| Crystal | Space group | Method | Calculated least direct gap [eV] | Calculated band gap with spin-orbit coupling [eV] | Calculated least direct gap with spin-orbit coupling [eV] |
|---|---|---|---|---|---|
| Ac2GeCl2 | P-3m1 | DFT-HSE06 | 1.12 | 1.00 | 1.04 |